Computed values

## PtScAs (space group F4̄3m, No. 216)
r2SCAN results
shear modulus: 51 GPa
Young's modulus: 134 GPa

## InTl₃Sb₂Te₂Se₄ (space group P3̄m1, No. 164)
r²SCANh results
volume: 29.9 Å³ per atom